Calculated properties

Within PBEsol, C5Hf2Si3 (P3m1, no. 156) (+3% (11-20) biaxial strain) (remark: doubtful) is found to have an average high-frequency dielectric constant of 11.18 and a long-wavelength index of refraction (isotropic average) of 3.343.
Within PBEsol, CuAlTi2O6 (R3) (remark: doubtful) is found to have an average high-frequency dielectric constant of 9.275 and a long-wavelength index of refraction (isotropic average) of 3.046.